Within PBEsol on r²SCAN geometries, an extra Y atom in amorphous Si3N4 (charge +1, mean over cells) (remark: not checked against measurements; a learned potential made the glass; the guest binds to a flaw of the glass in some cells; a lower path may be missing) is found to have an energy barrier to migrate 10 Å from the most stable site of 5.52 eV.
amorphous HfO2 with one added Al atom (charge +1, mean over cells) was studied in r2SCAN meta-GGA (remark: not checked against measurements; a learned potential made the glass; charge or spin leaves the guest in some cells; may be too low, as a lower state was found; a lower path may be missing), where its energy barrier to migrate 10 Å from the most stable site equals 3.76 eV.
Within DD-PBE0 on r²SCAN geometries, amorphous CaMgSi2O6 with one added Na atom (charge 0, mean over cells) (remark: not checked against measurements; a learned potential made the glass; charge or spin leaves the guest in some cells; an electronic state is unsure) is found to have an energy barrier to migrate 10 Å from the most stable site of 2.12 eV.
Within r2SCAN meta-GGA, amorphous SiO2 with one added Ga atom (charge +1, mean over cells) (remark: this method missed its lab check; a learned potential made the glass) is found to have an energy barrier to migrate 10 Å from the most stable site of 0.59 eV.
amorphous Si2N2O with one added Li atom (charge +1, mean over cells) was studied in PBEsol on r²SCAN geometries (remark: not checked against measurements; a learned potential made the glass; may be too low, as a lower state was found; the guest binds to a flaw of the glass in some cells), where its energy barrier to migrate 10 Å from the most stable site equals 1.21 eV.
an extra Ru atom in hydrogenated amorphous silicon carbonitride (SiCN:H) with 21% H (charge 0, mean over cells) was studied in HSE06 on r²SCAN geometries (remark: not checked against measurements; the glass is a bond-switching model; an electronic state is unsure; the guest binds to a flaw of the glass in some cells; a lower path may be missing), where its energy barrier to migrate 10 Å from the most stable site equals 5.66 eV.
Within r2SCAN meta-GGA, an interstitial Rb atom in fluorinated silicate glass (SiOF) containing 7% F (charge +1, mean over cells) (remark: not checked against measurements; the glass is a bond-switching model) is found to have an energy barrier to migrate 10 Å from the most stable site of 1.27 eV.
an extra Al atom in amorphous Si4O5N2 (charge +1, mean over cells) was studied in r²SCAN+rVV10 on r²SCAN geometries (remark: not checked against measurements; a learned potential made the glass; a lower path may be missing), where its energy barrier to migrate 10 Å from the most stable site equals 3.60 eV.